1. amorphous SiO2 with 4.1 OH/nm², reaction OH* + BuNH2 → C4H10N* + H2O (BuNH2 = butylamine), surface cell area 1.45 nm², p = 10 Pa: transition-state theory on rev-vdW-DF2//r²SCAN+rVV10 (remark: this method missed its lab check on sticking probabilities; a lower path may exist; one patch of a glass that a learned potential made; the slab has a lower form) Arrhenius activation energy referenced to the adsorbed state at 250 °C 1.60 eV, log10(k/s⁻¹) from the adsorbed state at 250 °C -3.0, base-10 logarithm of the reverse rate coefficient in s⁻¹ at 250 °C 9.7, log10 γ (γ = reaction probability per collision) at 250 °C -9.4